| compound | case | theory | work function [eV] |
|---|---|---|---|
| tetragonal Ruddlesden–Popper La-4310 (101) surface | O-terminated, with NiO, O and La beneath | DFT-r2SCAN | 4.2 |